First-principles data

| Crystal | Case | Functional | Remark | Shortest O-Zn bond distance [Å] | Maximum O–Zn bond length [Å] | O–Sn(ads) bond length [Å] |
|---|---|---|---|---|---|---|
| hydroxylated w-ZnO(0001) with a bridging OH coverage of 5.6 nm⁻² | surface O atom (bonded to 2 Zn, and to Sn of the adsorbate; 0.2 Å above the adsorbate-free surface's top heavy atom) beside the adsorbed product of the step O-H* + Sn(OMe)4 → O-Sn(OMe)3* + MeOH, adsorbed at an areal density of 0.92/nm² | r2SCAN+rVV10 | the slab has an unscreened polarization field; the product may have lower forms | 1.99 | 2.19 | 1.95 |